lanthanum zinc gallium germanide La<sub>2</sub>Zn<sub>4</sub>Ga<sub>3</sub>Ge in P-4m2 by r2SCAN → V<sub>zz</sub> at the La nucleus 4.93 ×10²¹ V/m², lanthanum electric field gradient (EFG) asymmetry parameter 0.50, modulus of the lanthanum nuclear quadrupole coupling e²Qq/h 24.5 MHz, position of the highest-frequency peak in the lanthanum NQR spectrum 5.12 MHz, V<sub>zz</sub> at the Ge nucleus -9.60 ×10²¹ V/m², germanium electric field gradient (EFG) asymmetry parameter 0.00
Zr4Zn2In5 in P2/m by r2SCAN → stiffness coefficient c<sub>44</sub> 70.4 GPa, stiffness coefficient c<sub>55</sub> 53.5 GPa, stiffness coefficient c<sub>66</sub> 72.2 GPa, stiffness coefficient c<sub>15</sub> -3.2 GPa, stiffness coefficient c<sub>25</sub> 6.0 GPa, stiffness coefficient c<sub>35</sub> 1.1 GPa
W(PO4)F in C2/c by r2SCAN+U → stiffness coefficient c<sub>44</sub> 5.2 GPa, stiffness coefficient c<sub>55</sub> 54.8 GPa, stiffness coefficient c<sub>66</sub> 57.9 GPa, stiffness coefficient c<sub>15</sub> -24.0 GPa, stiffness coefficient c<sub>25</sub> -13.1 GPa, stiffness coefficient c<sub>35</sub> 6.3 GPa
K<sub>2</sub>CuIBr<sub>6</sub> in I4/mmm by r2SCAN+rVV10 → calculated lowest direct energy gap with spin–orbit effects 0.28 eV
Ba<sub>3</sub>O<sub>2</sub>Cl<sub>2</sub> in C2/m by r2SCAN+rVV10 shifted to the HSE06 gap → static index of refraction (electronic only) 1.73, ε<sub>inf</sub> 2.99, refractive index at 589 nm 1.76, optical birefringence (λ → ∞) 0.022, Δn(589 nm) 0.024, V-number 35
intermetallic Ba<sub>2</sub>Mg<sub>6</sub>PdGa in R-3m by r2SCAN → plasma energy 2.57 eV, root mean square (RMS) electron velocity on the Fermi surface 4.07 ×10⁵ m/s, ρ·λ 31.0 ×10⁻¹⁶ Ω m², minimum plasma energy ħω_p 2.30 eV, ħω_p (max) 2.70 eV, electrical resistivity times electron mean free path (ρ·λ) for transport along the best axis 28.3 ×10⁻¹⁶ Ω m²
calcium scandium bismuth phosphide Ca<sub>2</sub>Sc<sub>2</sub>Bi<sub>2</sub>P in I4/mmm by r2SCAN+rVV10 → real part of the dielectric function at 633 nm 8.4, imaginary permittivity ε″ at 633 nm 11
Na2Ni2TeO6 in C2/m by r2SCAN+U → hole effective mass along b 3.6 mₑ, hole effective mass along a 20 mₑ